DFT results

r2SCAN+rVV10//rev-vdW-DF2 gives the reaction CCCHO* → CHCC* + O* on Rh(100) (remark: the same calculation in rev-vdW-DF2 missed its lab check) an energy barrier for the surface reaction from the adsorbed initial state of 1.38 eV.